First-principles data

With DFT-HSE06, we obtain for C₆PbSi₅ (space group C222, no. 21) a calculated band gap of 2.37 eV.
With DFT-HSE06, we obtain for BeS₅Se₃Zn₇ (space group P3m1, no. 156) a calculated band gap of 2.82 eV.
Calculations on Hf₃O₈Zr (space group P1, no. 1) with DFT-HSE06 yield a calculated band gap of 5.76 eV.
Calculations on Lu4N2S2Se (space group C2/m) with DFT-HSE06 yield a calculated band gap of 2.34 eV.
With DFT-PBEsol, we obtain for NaS₂Tl (space group R3m, no. 160) a calculated band gap of 0.72 eV.
With PBE0, we obtain for PbSnSe2 (space group Cm) a calculated band gap of 1.16 eV.
Calculations on BaGaSi (space group P6̄m2, no. 187) (lattice parameters set to BaCuSi values) with DFT-HSE06 yield a calculated band gap of 0.00 eV.
Calculations on Lu5TlWO12 (space group P1) with HSE12+SOC yield a calculated band gap of 4.48 eV.
With DFT (LDA), we obtain for TaRhRu (space group P63/mmc) a calculated band gap of 0.00 eV.
With WC, we obtain for Ag₄GePd₄ (space group I4/mmm, no. 139) a calculated band gap of 0.00 eV.
With DFT-HSE06, we obtain for InN₄Sc₂Y (space group I4/mmm, no. 139) a calculated band gap of 1.63 eV.
With DFT-r2SCAN, we obtain for Rb2Li2ZnCdSe4 (space group C222) a calculated band gap of 2.26 eV.